Computed values

| crystal | symmetry | theory | remark | energy of mixing ΔE_mix (reference states: TaW₂ and ZrW₂, both in space group P63/mmc) [meV atom⁻¹] |
|---|---|---|---|---|
| ZrTaW4 | P63mc | rMS-RPBEl | doubtful: it includes the strain energy of another functional's geometry | -5.877 |